## PtPdTe3 (space group R-3m), (0001) slab, slab: large
DFT-r2SCAN results
r²SCAN adsorption energy of OCH3: 1.14 eV